Simulation summary

Within r2SCAN meta-GGA, a Zn atom (bonded to 3 O; to 4 O without the defect; 3.20 Å from the defect) at interstitial H (charge -1; as a hydroxyl; nearest metals Ga at 2.7 Å, Zn at 2.7 Å, In at 2.9 Å, In at 2.9 Å and In at 3.1 Å) in amorphous In-Ga-Zn oxide (In:Ga:Zn = 2:2:1) (remark: not checked against measurements; a learned potential made the glass; metals trap two of the electrons, and in HSE06 such forms are almost never as stable as charge +1; without the cell's charged background, about 0.2 eV higher per unit of positive charge; with the core hole its sign may differ) is found to have a ΔEB(Zn 1s, initial state) with respect to the pristine-film Zn average of 0.55 eV and a defect-induced initial-state shift in the Zn 1s binding energy of the same atom of 0.46 eV.
Within ωB97M(2)//PBE0-D3(BJ), the gas-phase reaction In(NMe2)(OH)2 → In(NMe2)(OH) + OH (remark: not checked against measurements) is found to have a bond-breaking enthalpy at 298 K of 359.5 kJ mol⁻¹.
An O atom (bonded to 3 In; 3.14 Å from the defect) at an O vacancy (charge +2; the missing O was bonded to 3 In and 1 Zn; nearest metals Zn at 2.3 Å, In at 2.3 Å, In at 2.4 Å, In at 2.7 Å and Zn at 3.1 Å) in amorphous phase of In-Ga-Zn-O with 10:1:1 cation stoichiometry was studied in r2SCAN meta-GGA (remark: not checked against measurements; a learned potential made the glass; without the cell's charged background, about 0.2 eV higher per unit of positive charge; with the core hole its sign may differ), where its ΔEB(O 1s, initial state) with respect to the pristine-film O average equals 0.26 eV and its defect-induced initial-state shift in the O 1s binding energy of the same atom equals 0.24 eV.
Within HSE06 hybrid DFT, a Si dangling bond (backed by three N) near the interface of SiO2 on Si3N4 (model 2) (z = 5.4 Å into amorphous Si3N4, with z = 0 at interface 1) (remark: one site in one model; a metastable level; this method missed its lab check; includes rebonding) is found to have an energy of the vertical 0 → +1 charge transition level measured from the valence band edge of amorphous Si3N4 of 0.33 eV, a Franck-Condon relaxation energy in charge state +1 after the vertical transition from 0 of 1.47 eV and a mass-weighted structural difference between the equilibrium geometries in charge states +1 and 0 of 5.8 amu^½ Å.
Within rev-vdW-DF2, Ga-site Te in free-standing GaTe single layer (remark: such values missed their lab check) is found to have a (1+/0) donor level above the valence band of 0.31 eV, a (1+/0) donor level below the conduction band of 1.14 eV, a Fermi-level position of the +1/0 charge-state transition, with the vacuum level as zero of -5.19 eV, a (0/1-) acceptor level above the valence band of 0.84 eV, a (0/1-) acceptor level below the conduction band of 0.61 eV and a Fermi-level position of the 0/-1 charge-state transition, with the vacuum level as zero of -4.66 eV.
Within HSE06-D3(BJ)//r2SCAN+rVV10, the etch step F2(g) → F (on a further Si) + F (on its neighbour Si), with the surface's Si-Si parted (the first reaction of F2 near the Si-Si dimer bond of (*Si)2(*SiH)SiH; doped with As; As in place of a subsurface Si, two bonds from the site) on Si(100) 2×1 with both atoms of every dimer bearing one H (A = 1.18 nm² per surface cell) (remark: not checked against measurements) is found to have a ΔE from the separated reactants to the product of -6.30 eV.
Within ωB97M-V//PBE0-D3(BJ), the gas-phase reaction [GaMe2I]2 → 2 GaMe2I is found to have a heat of dissociation at 298 K of 92.1 kJ mol⁻¹, a Gibbs free energy of reaction at 298 K and 1 bar of 38 kJ mol⁻¹, a Gibbs free energy of reaction at 500 K and 1 bar of 0.0 kJ mol⁻¹ and a Gibbs free energy of reaction at 700 K and 1 bar of -37 kJ mol⁻¹.
Within HSE06 ΔSCF on r2SCAN+rVV10 geometries, an O atom (in a molecule with no bond to the surface; bonded to C; accepting 2 H bonds from O) of intact adsorbed acetylacetone (enol) on SiO2(101) (α-cristobalite, single SiOH: 4.9 nm⁻²) (θ = 0.61 nm⁻²) (remark: not checked against measurements) is found to have an O 1s binding energy minus that of O bonded to C in gaseous acetylacetone of 0.61 eV.
Within harmonic transition-state theory on RPBE//rev-vdW-DF2, *SiHCl → *SiH + *Cl on NiSi2(111) (Si-terminated) is found to have a log10 of the rate constant of the forward reaction in s⁻¹ at 200 °C of 8.6, a log10 of the rate constant of the forward reaction in s⁻¹ at 300 °C of 9.3, a log10 of the rate constant of the forward reaction in s⁻¹ at 400 °C of 9.8 and a common logarithm of the rate constant of the back reaction in s⁻¹ per site, at 300 °C and unit coverages of 7.3.
an unsupported 8-cation-layer slab model of the brookite TiO2 (100) surface (indices based on a 9.2 × 5.4 × 5.1 Å unit cell, bare surfaces) was studied in r2SCAN+rVV10 (remark: not checked against measurements), where its surface energy γ (mean of both faces) equals 1.37 J/m^2 and its absolute electrostatic potential energy difference between the vacuum regions on either side of the slab equals 0.02 eV.
the gas-phase dissociative ionization e⁻ + SnEtCl2 → SnEtCl⁺ + Cl + 2 e⁻ was studied in CCSD(T)//ωB97X-D3(BJ) (remark: not checked against measurements), where its thermochemical onset at 0 K equals 10.75 eV.
Within r2SCAN+rVV10, polar Pca2₁ Hf0.5Zr0.5O2 with cation-site V and anion-site N fractions of 6.25% and 3.12% respectively (zero stress, single Hf15Zr15V2O62N2 SQS, homogeneous polarization switching via the tetragonal phase) (remark: not checked against measurements) is found to have an energy barrier for polarization reversal of 61.4 meV per formula unit, a relative energy of the reversed state (initial state = 0, dopants not redistributed) of 12.3 meV per formula unit and a switched charge density along c divided by two (Ps) of 49.6 μC/cm2.
Within r2SCAN+rVV10, V adatom on free-standing graphene with a divacancy having 4 edge C atoms substituted by O (remark: not checked against measurements; leaving the opening costs more) is found to have an out-of-plane migration barrier through the layer from the landing site of 0.05 eV and a through-sheet diffusion barrier from the deepest site of 1.06 eV.
Within r2SCAN meta-GGA, an N dangling bond (backed by three Ga) near the interface of Si3N4 on the polar faces of GaN (0.9 Å into the GaN from interface 2, the N face, (000-1), of GaN against Si3N4, total charge +1, reaction: N-H + H on an anion → bare N + H2) (remark: one path at one site in one model; an end point may not be fully relaxed; the end is hardly a minimum; more than one step, with one saddle converged; the path dips below its start; only H's modes are counted; not checked against measurements) is found to have a ZPE correction to the forward barrier (H) of -0.243 eV, a zero-point energy contribution to the forward reaction barrier for deuterium of -0.172 eV, a ΔE_ZPE,rev (H) of -0.018 eV, a zero-point vibrational energy correction to the reverse activation barrier, deuterium isotope of -0.013 eV, a zero-point energy correction to the reaction energy, with hydrogen of -0.225 eV and a ZPE correction to the reaction energy (D) of -0.159 eV.
the aqueous conversion of [In(H2PO4)2(H2O)4]⁺ (octahedral, singlet, ligand bound by 2 phosphoryl O, protonated at phosphoryl O ×4) to [In(H2PO4)2(H2O)5]⁺ (capped trigonal prismatic, singlet, ligand bound by 2 phosphoryl O, protonated at phosphoryl O ×4) (balanced by liquid water; ligand, in any protonation state: phosphate) was studied in ωB97M-V/SMD//B3LYP-D4 with 12 explicit outer waters and a learned potential's vibrations (remark: not checked against measurements; unsure by about 10 kJ/mol), where its standard Gibbs free energy change at 25 °C equals 21.0 kJ mol⁻¹.
Within a collision-limit estimate on ωB97M(2)//PBE0-D3(BJ), the gas-phase reaction Fe(CO)4(NMe3) → Fe(CO)3(NMe3) + CO (remark: not checked against measurements; far from the other functionals; a ground state's spin is unsure) is found to have a log10 of the upper-bound first-order rate constant (s⁻¹) in the high-pressure limit at 200 °C of -4.3, a log10 of the upper-bound first-order rate constant (s⁻¹) in the high-pressure limit at 300 °C of -0.1 and a log10 of the upper-bound first-order rate constant (s⁻¹) in the high-pressure limit at 400 °C of 2.8.